Computed values

1. PdKCsH4 (I-4m2, No. 119), neutral H_i defect, supercell of 56 atoms: EV93 computed gap between filled and empty levels 0.967 eV
2. Hg6SSe5 (Cm, No. 8): HSEsol computed gap between filled and empty levels 0.099 eV
3. In3AgP2Te2 (P-4m2, No. 115), Pb_In defect (next to 2 P and 2 Te), 1 in every 12 substituted: LDA computed gap between filled and empty levels 0.000 eV
4. B1 ZnO, Rh_Zn defect, 1 in every 16 substituted: MS0 computed gap between filled and empty levels 0.000 eV
5. Zr3Sr2O8 (C2/m, No. 12), Sc_Zr defect (site 2 of 2), 1 in every 6 substituted: SCAN0 (remark: doubtful: the k-mesh, or the interpolation on it, may be too coarse) computed gap between filled and empty levels 0.000 eV
6. ZnMoO4 (C2/m), N substituting for O (site 3 of 5), 1 in 16: BEEF-vdW computed gap between filled and empty levels 1.190 eV
7. rhombohedral NbLiO3 (R3c, No. 161), H_O defect, 1 in every 24 substituted: HSE06 computed gap between filled and empty levels 0.000 eV
8. alpha-quartz GeO2 (P3121), Pt substituting for Ge, 1 in 9: r2SCAN+rVV10 computed gap between filled and empty levels 0.919 eV
9. MgGa2SnN4 (I-42m), V substituting for Sn, 1 in 4: HSE06 computed gap between filled and empty levels 1.613 eV, largest spin moment on one atom 0.982 μB
10. Y2CS (R-3m, No. 166): r²SCAN computed gap between filled and empty levels 0.116 eV
11. ordered CdS0.6Te0.4 (Cm, No. 8), Sb_Te defect, 1 in every 6 substituted: LDA computed gap between filled and empty levels 0.000 eV
12. Al4VO7 (Cmcm, No. 63), Ta_V defect, 1 in every 4 substituted: HSE06 computed gap between filled and empty levels 1.276 eV, net spin moment of the cell 12 μB, largest spin moment on one atom 2.442 μB
13. GaTlF6 (R-3, No. 148), neutral V_Ga defect, supercell of 32 atoms: PBEsol computed gap between filled and empty levels 0.884 eV
14. CrAuF6 (R-3), Ni substituting for Cr, 1 in 4: r²SCAN computed gap between filled and empty levels 0.000 eV
15. C54 Al2Ru, Br_Ru defect, 1 in every 8 substituted: HSE06 computed gap between filled and empty levels 0.000 eV
16. InTeI (C2/m, No. 12), neutral In_Te defect, supercell of 36 atoms: rVV10 computed gap between filled and empty levels 0.000 eV